Computed values

| Crystal | Space group | Theory | Result |
|---|---|---|---|
| HfPdSe₂ | P2₁/c, No. 14 | r²SCAN+rVV10 | dNN(Pd–Se) 2.52 Å; dNN(Hf–Se) 2.63 Å |
| TlNa₂AsCl₆ | R3, No. 146 | r²SCAN+rVV10 shifted to the HSE06 gap | direct-transition absorption onset at α = 1 × 10⁴ cm⁻¹ 3.80 eV; computed absorption onset energy minus bandgap 0.05 eV; direct-transition absorption onset at α = 10 × 10⁴ cm⁻¹ 4.06 eV; α at 589 nm (direct transitions only) 0.00 per μm; ideal solar cell efficiency for a 0.5 μm thick absorber with direct absorption only 0.2 % |
| Sr2Pd6SnAs | R-3m | DFT (r2SCAN) | lightness (L*) 76; CIELAB red-green coordinate a* 0.00; yellowness (b*) 1; C*ab 1 |
| Rh₄CaAs₁₂ | Im3̄, No. 204 | DFT (r2SCAN) | Re(ε) at 633 nm 24; ε2 at 633 nm 13 |
| AmP7 | P21/c | DFT (r2SCAN) | formation energy -0.4 eV per atom |
| Sn₂Ni₃ | R3̄m, No. 166 | DFT (r2SCAN) | stiffness matrix element C11 232 GPa; stiffness matrix element C12 114 GPa; stiffness matrix element C13 77.2 GPa; stiffness matrix element C33 198 GPa; stiffness matrix element C44 53.3 GPa; stiffness matrix element C14 -2.9 GPa |
| HfTe | I4₁md, No. 109 | DFT (r2SCAN) | Drude plasma frequency 0.75 eV; RMS Fermi velocity 3.47 ×10⁵ m/s; ρ0λ product 338 ×10⁻¹⁶ Ω m²; min. plasma freq. 0.48 eV; highest plasma frequency ωp in any direction 0.85 eV; product of resistivity and electron mean free path along the most favourable axis 272 ×10⁻¹⁶ Ω m² |
| PuH₂CP₂O₆ | C2/m, No. 12 | r²SCAN+U | average Bader charge of Pu 2.67 e; average Bader charge of H 0.12 e; average Bader charge of C -1.40 e; average Bader charge of P 3.67 e; average Bader charge of O -1.48 e |
| AgAsOSe | P21 | DFT (r2SCAN) | 4d-projected electron count per Ag site in the occupied bands 9.8; occupied Ag 4d band center relative to the valence band maximum -3.56 eV; 4s-projected electron count per As site in the occupied bands 1.5; occupied As 4s band center relative to the valence band maximum -9.14 eV; 4p-projected electron count per As site in the occupied bands 1.9; occupied As 4p band center relative to the valence band maximum -4.46 eV |
| Co₁₇YLa | R3m, No. 160 | DFT (r2SCAN) | magnetization M 1.5 μB per atom |
| GaHf₄C₂Se | P6̄m2, No. 187 | DFT (r2SCAN) | lightness (L*) 74; CIELAB red-green coordinate a* 1; yellowness (b*) 6; C*ab 6 |
| Cu₂Pd₄La₃ | C2/m, No. 12 | DFT (r2SCAN) | stiffness matrix element C46 6.9 GPa |